First-principles data

Formula & Symmetry & Theory & Remark & Result \\
\hline
BaZrN$_{2}$(001) contacted by ZrNi$_{3}$(10$\bar{1}$0) & - & r2SCAN+rVV10 with HSE06 band edges & this method failed a lab check: a barrier's change between two metals on one substrate & electron barrier 0.0818 eV; hole barrier 1.90 eV \\
LaN(100)/CuGaS$_{2}$(101) stack & - & r2SCAN+rVV10 with HSE06 band edges & - & valence offset (film less substrate) 1.15 eV; conduction offset (film less substrate) -0.390 eV \\
phosphorene on Mo0.5W0.5S2 & - & r2SCAN+rVV10 with HSE06 band edges & this method failed a lab check: barrier for holes & hole barrier from the lower sheet into the upper -0.652 eV \\
BaPd(111)/TlAgTe(100) & - & r2SCAN+rVV10 & - & shortest distance across 2.72 Å; interface dipole -0.577 eV \\
Immm CsS(101) on Fm-3m LiBr(100) & - & r2SCAN+rVV10 with HSE06 band edges & - & valence offset (film less substrate) 1.81 eV; conduction offset (film less substrate) -1.62 eV \\
R-3m TlErS2(0001) on P63mc CdSe(11-20) & - & r2SCAN+rVV10 & - & work of separation 0.334 J/m²; shortest distance across 3.03 Å; interface dipole -0.783 eV \\
PdSi/Si(001) contact & - & r2SCAN with HSE06 band edges & this method failed a lab check: a barrier's change between two nitrides or other such compounds on Si or Ge & electron barrier 0.626 eV; hole barrier 0.493 eV \\
LaInO$_{3}$(110) contacted by PtCoO$_{2}$(0001), fit 2 & - & r2SCAN+rVV10 with HSE06 band edges & this method failed a lab check: a barrier's change between two metals on one substrate & electron barrier 2.79 eV; hole barrier 1.56 eV \\
ZrSiO$_{4}$(100)/cubic CdSe(110) stack & - & r2SCAN+rVV10 with HSE06 band edges & - & valence offset (film less substrate) -2.79 eV; conduction offset (film less substrate) 2.31 eV \\
LaOBr(001)/MoSe$_{2}$(0001) stack & - & r2SCAN+rVV10 with HSE06 band edges & - & valence offset (film less substrate) -2.27 eV; conduction offset (film less substrate) 1.35 eV \\
Sc9Al3O2 & P-3m1 & r2SCAN meta-GGA & the crystal is unstable & energy given off on taking up solid Mg 0.17 eV per Mg atom \\
AlAs/Al0.75Ga0.25As on GaAs(110) & - & HSE06+SOC & - & electron barrier from the first layer into the second 0.134 eV; hole barrier from the first layer into the second -0.149 eV; calculated first layer's gap 1.97 eV; calculated second layer's gap 1.95 eV \\
YGe$_{3}$(010)/Ru(10$\bar{1}$0) & - & r2SCAN+rVV10 & - & work of separation 4.56 J/m²; shortest distance across 2.47 Å; contact potential -0.273 eV \\
I41/amd Sn(101) on R-3m PdCoO2(0001), fit 4 & - & r2SCAN+rVV10 & - & work of separation 3.74 J/m²; shortest distance across 2.59 Å; contact potential -0.0815 eV \\
CaS(100)/WS$_{2}$(0001) & - & r2SCAN+rVV10 & - & work of separation 0.339 J/m²; shortest distance across 3.48 Å; interface dipole -0.0147 eV \\
ZrSi$_{2}$/InGaP$_{2}$(110) contact & - & r2SCAN meta-GGA & - & interface energy 0.499 J/m² \\
Ti$_{2}$AlC(0001)/TiSi$_{2}$(111) [Fddd], fit 3 & - & r2SCAN+rVV10 & - & work of separation 3.85 J/m²; shortest distance across 2.39 Å; contact potential 0.147 eV \\
WSeTe/PtTe$_{2}$ heterobilayer & - & r2SCAN+rVV10 with HSE06 band edges & - & electron barrier from the lower sheet into the upper 0.645 eV \\
Ta$_{2}$C(01$\bar{1}$1)/LiF(100) & - & r2SCAN+rVV10 & this method failed a lab check: work of separation & work of separation 0.436 J/m² \\
GaN/a-Nd$_{0.6}$Al$_{0.4}$O$_{1.5}$ interface & - & r2SCAN meta-GGA & a learned potential made the glass & insulator density 5.48 g/cm³; insulator's optical permittivity 3.56 \\
Co(0001) on La2SiO5(100) (X1 oxyorthosilicate structure) & - & r2SCAN+rVV10 & this method failed a lab check: a work of adhesion's change between two substrates & work of separation 1.13 J/m²; work of adhesion (at most twice the metal's surface energy) 1.13 J/m²; contact angle 124 degrees \\
I4/mmm SrO2(001) on P41212 SiO2(001) & - & r2SCAN+rVV10 with HSE06 band edges & - & valence offset (film less substrate) 1.13 eV; conduction offset (film less substrate) -1.72 eV \\
Mo$_{0.25}$W$_{0.75}$Se$_{2}$/WSSe heterobilayer & - & r2SCAN+rVV10 with HSE06 band edges & this method failed a lab check: barrier for holes & hole barrier from the lower sheet into the upper 0.102 eV \\
Er(10$\bar{1}$0)/Bi$_{2}$Te$_{3}$(0001) & - & r2SCAN+rVV10 & this method failed a lab check: work of separation & work of separation 2.24 J/m² \\